DFT results

ωB97X-D3(BJ) predicts that vapor-phase SiH4 addition to OsO4 producing OsO3(SiH3)(OH) (remark: a species has a lower, rearranged form) has a Hirshfeld partial charge on Os in the reaction product of 0.75 e.